DFT (r2SCAN) predicts that Ir3Mo5 (No. 38) has a total magnetic moment per atom of 0.00 μB/atom. DFT (r2SCAN) gives C4ScZr3 (No. 221) a crystal density of 5.87 g cm⁻³, a ΔE vs. competing phases of 55 meV atom⁻¹, an atomization energy per atom of 7.29 eV atom⁻¹ and a density of states at the Fermi level of 0.28 per eV per atom. DFT (r2SCAN) gives Mg9N3Sc4 (No. 166) a mean atomic volume of 18.6 Å3/atom. DFT (r2SCAN) gives C2Hf3O (No. 12) a ΔEf of -1.67 eV atom⁻¹.